| Compound | Symmetry | Theory | Remark | Mixing enthalpy with respect to I4/mmm Sc2BC2 and I4/mmm Zr2BC2 [meV/atom] |
|---|---|---|---|---|
| ZrScBC2 | Cmcm | LDA | doubtful: it includes the strain energy of another functional's geometry | -30.78 |